{"compound": "NiAs2", "space_group": "#61", "system": "relaxed using the r2SCAN functional, a the shortest axis and c the longest", "method": "r2SCAN + spin-orbit coupling + Boltzmann transport with a constant mean free path", "remark": "the same calculation in r2SCAN missed its lab check", "Hall carrier concentration nH at 295 K (from the magnitude of the mean RH) [×10²² cm⁻³]": 1.61, "μH/λ at 295 K (mean free path λ in nm) [cm²/(V s)]": 0.685}
{"compound": "In-Ga-Zn oxide (amorphous, 2:1:1 metal atomic ratio)", "system": "In atom (bonded to 6 O; 3.81 Å from the defect) at an O vacancy holding two H (charge +2; as one H on metal and a hydroxyl; the missing O was bonded to 1 In, 1 Ga and 1 Zn; nearest metals Ga at 1.8 Å, Zn at 2.1 Å, In at 2.1 Å, Ga at 3.0 Å and Zn at 3.6 Å)", "method": "r2SCAN meta-GGA", "remark": "not checked against measurements; a learned potential made the glass; includes a lasting rearrangement of the glass; without the cell's charged background, about 0.2 eV higher per unit of positive charge; with the core hole its sign may differ", "In 1s XPS binding energy shift (initial-state approximation) referenced to the mean of all In sites in the defect-free film [eV]": -0.34, "In 1s BE shift (initial state only, same atom, defective minus pristine) [eV]": 0.26}
{"compound": "wurtzite-type AlN", "system": "film orientation (0001), biaxial strain ε = -3%", "method": "r2SCAN+rVV10", "remark": "not checked against measurements", "static dielectric constant in the c-plane, strain-clamped": 7.34, "static dielectric tensor component ε33 at fixed strain": 8.66}
{"compound": "wurtzite-type GaN", "system": "film orientation (0001), biaxial strain ε = +3%", "method": "r2SCAN meta-GGA", "remark": "not checked against measurements", "static dielectric constant in the c-plane, strain-clamped": 10.69, "static dielectric tensor component ε33 at fixed strain": 10.96}
{"compound": "NH2/NH-terminated amorphous Si3N4 (4.3 NH2/nm², 4.3 NH/nm²)", "system": "reaction [C2H3O2]* + Hf(OtBu)4 → OtBu* + [C2H3O2]Hf(OtBu)3 (Hf(OtBu)4 = tetrakis(tert-butoxo)hafnium) at a full inhibitor layer of acetic acid (bound by AcOH + NH2* → C2H3O2* + NH3; 4.3 per nm²), 1.16 nm² periodic slab model", "method": "r2SCAN+rVV10", "remark": "not checked against measurements; its edge-sharing tetrahedra may be unusually reactive; one patch of a glass that a learned potential made; the slab has a lower form", "adsorbed-product state energy with respect to the isolated reactants [eV]": -0.74, "energy of the separated products relative to the separated reactants [eV]": -0.11}
{"compound": "2×1 H/Ge(001) surface with one As atom dimerized with the first atom", "system": "reaction H* + H* → H2(g) (recombinative desorption) at neighbouring atoms of two dimers in one row (Ge-H and Ge-H), no H bonded to As, surface unit cell of 2.56 nm²", "method": "transition-state theory on rev-vdW-DF2//r2SCAN+rVV10", "remark": "r2SCAN+rVV10 missed its lab check on barriers", "log10[k(300 °C)/s⁻¹]": 2.0, "log10[k(400 °C)/s⁻¹]": 3.7, "log10[k(500 °C)/s⁻¹]": 4.9}
{"compound": "the reaction Ru(PhEt)(chd)* → Ru(cyclo[C(CHCH3)CHCHCHCHCH])(chd)* + H* on Ru(0001) precovered with 0.6 PhEt per nm²", "system": "1.59 nm² cell, PhEt: ethylbenzene, chd: 1,3-cyclohexadiene", "method": "RPBE//rev-vdW-DF2", "remark": "the reactant is unbound in this method, so this means little", "forward barrier Ea,fwd, referenced to the adsorbed reactant [eV]": 0.46}
{"compound": "Al(C2H5)3I* → Al(C2H5)2I* + C2H5* on Al/Sc-terminated Al3Sc(111)", "method": "optB88-vdW//rev-vdW-DF2", "remark": "the same calculation in rev-vdW-DF2 missed its lab check; no saddle, as the path falls straight to the products", "Ea along the proposed path (from the adsorbed reactant) [eV]": 0.49}